| compound | system | method | remark | result |
|---|---|---|---|---|
| amorphous InGaZnO4 of low density (5.24 g/cm³) | O atom (bonded to 1 In, 2 Ga and 1 Zn; 2.87 Å from the defect) at an O vacancy holding one H (charge -1; as H on metal; the missing O was bonded to 2 In and 1 Ga; nearest metals In at 1.6 Å, In at 2.0 Å, In at 2.9 Å, In at 3.5 Å and Ga at 3.5 Å) | LAK on r²SCAN geometries | such values missed their lab check; a learned potential made the glass; metals trap two of the electrons, and in HSE06 such forms are almost never as stable as charge +1; the sign means little, as η is near 1 | quadrupole coupling C_Q of ¹⁷O 2.58 MHz |
| amorphous Ga2O3 | O atom (bonded to 3 Ga; 3.69 Å from the defect) at interstitial H (charge +1; as a hydroxyl; nearest metals Ga at 2.4 Å, Ga at 2.4 Å, Ga at 2.7 Å, Ga at 2.7 Å and Ga at 2.7 Å) | LAK on r²SCAN geometries | such values missed their lab check; a learned potential made the glass | quadrupole coupling C_Q of ¹⁷O 5.46 MHz |
| amorphous In-Ga-Zn oxide (In:Ga:Zn = 4:2:3) | O atom (of a hydroxyl; neighbours In at 2.14 Å (which has 5 O), In at 2.22 Å (6 O); H at 0.974 Å; 0.97 Å from the defect) at interstitial H (charge -1; as a hydroxyl; nearest metals In at 2.6 Å, In at 2.7 Å, In at 3.0 Å, Zn at 3.0 Å and In at 3.2 Å) | HSE06 on r²SCAN geometries | such values missed their lab check; a learned potential made the glass; metals trap two of the electrons, and in HSE06 such forms are almost never as stable as charge +1 | quadrupole coupling C_Q of ¹⁷O -5.89 MHz; field-gradient asymmetry η 0.44 |
| amorphous In-Ga-Zn oxide (In:Ga:Zn = 1:1:4) | O atom (bonded to 1 In, 1 Ga and 2 Zn; 2.89 Å from the defect) at an O vacancy (charge +2; the missing O was bonded to 1 In, 1 Ga and 1 Zn; nearest metals In at 2.3 Å, Zn at 2.5 Å, Ga at 2.7 Å, In at 3.4 Å and In at 3.5 Å) | r2SCAN | such values missed their lab check; a learned potential made the glass; the sign means little, as η is near 1 | quadrupole coupling C_Q of ¹⁷O 2.86 MHz; field-gradient asymmetry η 0.94 |
| amorphous phase of In-Ga-Zn-O with 1:3:6 cation stoichiometry | O atom (bonded to 2 Ga and 1 Zn; 3.12 Å from the defect) at an O vacancy (charge +2; the missing O was bonded to 1 Ga and 2 Zn; nearest metals Zn at 1.9 Å, Ga at 2.4 Å, Zn at 2.5 Å, Ga at 2.8 Å and Zn at 3.6 Å) | HSE06 on r²SCAN geometries | such values missed their lab check; a learned potential made the glass | quadrupole coupling C_Q of ¹⁷O 4.96 MHz |
| amorphous In-Ga-Zn oxide (In:Ga:Zn = 5:1:3) | O atom (bonded to 1 Ga and 2 Zn; to 1 In, 1 Ga and 2 Zn without the defect; 2.96 Å from the defect) at interstitial H (charge -1; as H on metal; nearest metals Zn at 1.6 Å, Zn at 1.7 Å, Zn at 2.9 Å, In at 2.9 Å and Ga at 3.0 Å) | HSE06 on r²SCAN geometries | such values missed their lab check; a learned potential made the glass; usually not the lowest form at this charge | quadrupole coupling C_Q of ¹⁷O -2.45 MHz |
| amorphous In-Ga-Zn oxide (In:Ga:Zn = 5:1:6) | O atom (bonded to 1 In and 3 Zn; 3.76 Å from the defect) at an O vacancy (charge 0; the missing O was bonded to 2 In and 2 Zn; nearest metals In at 1.6 Å, Zn at 1.8 Å, Zn at 2.1 Å, In at 2.3 Å and Ga at 3.7 Å) | HSE06 on r²SCAN geometries | such values missed their lab check; a learned potential made the glass; the sign means little, as η is near 1 | quadrupole coupling C_Q of ¹⁷O 1.90 MHz |
| In-Zn-O in the amorphous phase (In:Zn at. ratio 1:2) | O atom (of a hydroxyl; neighbours Zn at 2.00 Å (which has 4 O), In at 2.17 Å (6 O), In at 2.24 Å (6 O); H at 1.020 Å; 1.02 Å from the defect) at interstitial H (charge +1; as a hydroxyl; nearest metals Zn at 2.3 Å, Zn at 2.4 Å, In at 2.4 Å, Zn at 2.4 Å and In at 2.8 Å) | LAK on r²SCAN geometries | such values missed their lab check; a learned potential made the glass; the sign means little, as η is near 1 | quadrupole coupling C_Q of ¹⁷O -3.61 MHz; field-gradient asymmetry η 0.73 |
| In-Zn-O in the amorphous phase (In:Zn at. ratio 1:5) | O atom (bonded to 4 Zn at 1.95 to 2.03 Å), defect-free, quenched sample 1 | r2SCAN | such values missed their lab check; a learned potential made the glass | quadrupole coupling C_Q of ¹⁷O -2.14 MHz; field-gradient asymmetry η 0.88 |
| In-Zn-O in the amorphous phase (In:Zn at. ratio 1:3) | O atom (bonded to 1 In and 3 Zn; 2.46 Å from the defect) at interstitial H (charge +1; as a hydroxyl; nearest metals Zn at 2.4 Å, Zn at 2.4 Å, Zn at 2.5 Å, Zn at 2.9 Å and Zn at 2.9 Å) | HSE06 on r²SCAN geometries | such values missed their lab check; a learned potential made the glass | quadrupole coupling C_Q of ¹⁷O -1.12 MHz |
| In-Ga-O in the amorphous phase (In:Ga at. ratio 1:2) | O atom (bonded to 2 In and 2 Ga; 3.70 Å from the defect) at an O vacancy (charge +2; the missing O was bonded to 1 In and 2 Ga; nearest metals Ga at 2.1 Å, In at 2.1 Å, Ga at 2.2 Å, Ga at 2.6 Å and Ga at 3.4 Å) | HSE06 on r²SCAN geometries | such values missed their lab check; a learned potential made the glass; includes a lasting rearrangement of the glass; the sign means little, as η is near 1 | quadrupole coupling C_Q of ¹⁷O -1.55 MHz |
| amorphous Ga-Zn oxide (Ga:Zn = 1:5) | O atom (bonded to 3 Zn; to 4 Zn without the defect; 4.00 Å from the defect) at an O vacancy (charge 0; the missing O was bonded to 4 Zn; nearest metals Zn at 1.5 Å, Zn at 1.6 Å, Zn at 2.3 Å, Zn at 2.4 Å and Zn at 3.6 Å) | HSE06 on r²SCAN geometries | such values missed their lab check; a learned potential made the glass; the sign means little, as η is near 1 | quadrupole coupling C_Q of ¹⁷O 2.77 MHz |
| amorphous phase of In-Ga-Zn-O with 1:3:2 cation stoichiometry | O atom (neighbours Ga at 1.83 Å (which has 3 O), Zn at 1.89 Å (4 O), Zn at 2.08 Å (4 O); 2.8 Å from the defect) at an O vacancy holding two H (charge 0; as two H on metals; the missing O was bonded to 2 Ga and 1 Zn; nearest metals Ga at 1.7 Å, Zn at 2.0 Å, Ga at 2.0 Å, Ga at 3.1 Å and In at 3.4 Å) | r2SCAN | such values missed their lab check; a learned potential made the glass | quadrupole coupling C_Q of ¹⁷O 3.56 MHz; field-gradient asymmetry η 0.40 |
| amorphous In-Ga-Zn oxide (In:Ga:Zn = 3:1:2) | O atom (bonded to 1 In, 1 Ga and 2 Zn; 3.16 Å from the defect) at interstitial H (charge -1; as a hydroxyl; nearest metals Zn at 2.2 Å, In at 2.4 Å, In at 2.6 Å, In at 2.7 Å and Ga at 3.0 Å) | LAK on r²SCAN geometries | such values missed their lab check; a learned potential made the glass; metals trap two of the electrons, and in HSE06 such forms are almost never as stable as charge +1 | quadrupole coupling C_Q of ¹⁷O 1.78 MHz |
| amorphous In-Ga oxide (In:Ga = 1:1) | O atom (bonded to 2 In and 1 Ga; to 2 In and 2 Ga without the defect; 2.44 Å from the defect) at interstitial H (charge -1; as H on metal; nearest metals Ga at 1.5 Å, In at 1.9 Å, In at 3.1 Å, Ga at 3.2 Å and Ga at 3.2 Å) | HSE06 on r²SCAN geometries | such values missed their lab check; a learned potential made the glass; usually not the lowest form at this charge | quadrupole coupling C_Q of ¹⁷O 5.52 MHz |
| amorphous phase of In-Ga-Zn-O with 1:1:2 cation stoichiometry | O atom (bonded to 2 In and 2 Zn; 3.08 Å from the defect) at an O vacancy holding one H (charge +1; as H on metal; the missing O was bonded to 1 In and 2 Zn; nearest metals Zn at 1.8 Å, Zn at 1.9 Å, In at 2.8 Å, Zn at 2.8 Å and Zn at 3.3 Å) | r2SCAN | such values missed their lab check; a learned potential made the glass; the sign means little, as η is near 1 | quadrupole coupling C_Q of ¹⁷O 2.14 MHz; field-gradient asymmetry η 0.99 |